{"compound": "amorphous InGaZnO4", "system": "O atom (bonded to 2 In and 2 Zn; 2.94 Å from the defect) at an O vacancy (charge 0; the missing O was bonded to 1 In, 1 Ga and 1 Zn; nearest metals In at 1.8 Å, Zn at 1.9 Å, Ga at 2.3 Å, In at 2.9 Å and In at 3.5 Å)", "method": "r²SCAN", "remark": "such values missed their lab check; a learned potential made the glass", "quadrupole coupling C_Q of ¹⁷O [MHz]": -2.68, "field-gradient asymmetry η": 0.85}
{"compound": "In-Ga-Zn oxide (amorphous, 10:1:1 metal atomic ratio)", "system": "O atom (bonded to 3 In and 1 Zn; 3.50 Å from the defect) at interstitial H (charge -1; as H on metal; nearest metals In at 1.8 Å, In at 2.7 Å, In at 2.7 Å, In at 3.1 Å and In at 3.1 Å)", "method": "r²SCAN", "remark": "such values missed their lab check; a learned potential made the glass; usually not the lowest form at this charge", "quadrupole coupling C_Q of ¹⁷O [MHz]": -2.10, "field-gradient asymmetry η": 0.54}